Simulation summary

| Formula | Symmetry | Method | Density of states within about 0.2 eV of the Fermi level [states/eV per atom] |
|---|---|---|---|
| Pt2SnSr2 | Immm, No. 71 | DFT-LDA | 0.543 |